When the Be-C pair (Be_Al–C_N) in aluminum nitride is calculated with DFT-r2SCAN, the transition level above valence band (0/-1) is 1.18 eV and the transition level above valence band (-1/-2) is 2.41 eV.
We ran r2SCAN with HSE06 band edges on a Zn-on-In antisite in stannite-type CuZn2InS4 (remark: further charges may be stable) and found that its transition level above valence band (0/-1) is 0.39 eV and its transition level below conduction band (0/-1) is 1.66 eV.